Calculated properties

Q: What does MACE-MPA-0 (machine-learned potential) give for MnCrB8 (space group C2/m) ([100] axis strained uniaxially by +1.2%)?
A: The strain energy is 1.662 meV/atom and the axial stress under uniaxial loading (tensile positive) is 5.930 GPa.

Task: estimate the revTPSS result for Al2Ga2Sc3LuO12 (space group R3) ([0001] axis strained uniaxially by -1.2%) (remark: doubtful: it includes the strain energy of another functional's geometry).
Answer: strain energy -1.276 meV/atom

Task: estimate the MACE-MPA-0 (machine-learned potential) result for magnesium thioaluminate (space group Fd-3m) (+0.5% isotropic strain within the (001) plane).
Answer: strain energy 0.266 meV/atom and mean in-plane normal stress in the tension-positive convention 0.442 GPa

Q: What does DFT-PBE give for MgZn2O3 (space group Cmc21) (+1.5% biaxial strain in the (001) plane)?
A: The strain energy is 3.406 meV/atom and the mean in-plane normal stress in the tension-positive convention is 2.939 GPa.

Task: estimate the SevenNet-0 (machine-learned potential) result for Ge2InSbTe5 (space group Cm) (+4.5% isotropic strain within the (100) plane).
Answer: strain energy 20.90 meV/atom and mean in-plane normal stress in the tension-positive convention 2.062 GPa

Q: What does DFT-PBE give for strontium cerium oxide (space group P3m1) (under biaxial strain of +2.4% in the (0001) plane, other dimensions fixed)?
A: The strain energy is 14.28 meV/atom and the mean in-plane normal stress in the tension-positive convention is 6.098 GPa.

Q: What does MACE-MPA-0 (machine-learned potential) give for Ge2Si3C3Sn2 (space group R3m) (+2.4% isotropic strain within the (0001) plane)?
A: The strain energy is 10.84 meV/atom and the mean in-plane normal stress in the tension-positive convention is 4.046 GPa.

Task: estimate the DFT-PBE result for ZrGe3O8 (space group C222) (+0.5% isotropic strain within the (001) plane).
Answer: strain energy 0.317 meV/atom and mean in-plane normal stress in the tension-positive convention 1.091 GPa

Task: estimate the rigid-ion Morse (force field) result for Ti2CaBaO6 (space group Fm-3m) (+1.2% isotropic strain within the (001) plane).
Answer: strain energy 2.631 meV/atom and mean in-plane normal stress in the tension-positive convention 2.836 GPa

Task: estimate the DFT-PBE result for a two-dimensional structure of ordered BiBr1.5I1.5 (+4.8% in-plane uniaxial strain perpendicular to the shortest lattice vector, other dimensions fixed).
Answer: strain energy 4.553 meV/atom and uniaxial stress (tension positive) 0.490 N/m

Q: What does WC give for Mg2CdZnO4 (space group P3m1) (+2% biaxial strain in the (11-20) plane)?
A: The strain energy is 4.952 meV/atom and the mean in-plane normal stress in the tension-positive convention is 3.259 GPa.

Q: What does SevenNet-l3i5 (machine-learned potential) give for ordered Sc0.5Al0.5N (space group P4/mmm) (+2.4% isotropic strain within the (100) plane)?
A: The strain energy is 16.54 meV/atom and the mean in-plane normal stress in the tension-positive convention is 10.48 GPa.

Task: estimate the MACE-MPA-0 (machine-learned potential) result for Al2Ga2PAs3 (space group Cm) ([100] axis strained uniaxially by -2%).
Answer: strain energy 3.499 meV/atom and axial stress under uniaxial loading (tensile positive) -2.438 GPa

Task: estimate the MACE-MPA-0 (machine-learned potential) result for ordered Cd0.25Zn0.75S (space group P3m1) ([0001] axis strained uniaxially by +1.6%).
Answer: strain energy 1.784 meV/atom and axial stress under uniaxial loading (tensile positive) 1.661 GPa

Q: What does DFT (LDA) give for Zr3GeO8 (space group I-42m) (+1.6% biaxial strain in the (001) plane)?
A: The strain energy is 8.592 meV/atom and the mean in-plane normal stress in the tension-positive convention is 8.041 GPa.

Task: estimate the PBE+D3(BJ) result for P2Te3 (space group Pnma) (-1% biaxial strain in the (100) plane).
Answer: strain energy 1.682 meV/atom and mean in-plane normal stress in the tension-positive convention -0.931 GPa